Calculated properties

r²SCAN+U run on Ge₂VO₆ [#15] finished: net magnetization = 0.11 μB/atom
r²SCAN+rVV10 run on BaSrCuSi [#160] finished: net magnetization = 0.00 μB/atom
r2SCAN run on InGa₇N₈ [#8] finished: net magnetization = 0.00 μB/atom
r2SCAN run on CaCe2N3 [P63/mmc] (remark: the magnetic order is undecided) finished: net magnetization = 0.00 μB/atom
r²SCAN+rVV10 run on La₆MoO₁₂ [#148] finished: net magnetization = 0.00 μB/atom
r2SCAN run on ScPdSn [#189] finished: net magnetization = 0.00 μB/atom
HSEsol run on Hg₂ZnS₃ [#36] finished: net magnetization = 0.00 μB/atom
r²SCAN+rVV10 run on In₂TeS₄ [#87] finished: net magnetization = 0.00 μB/atom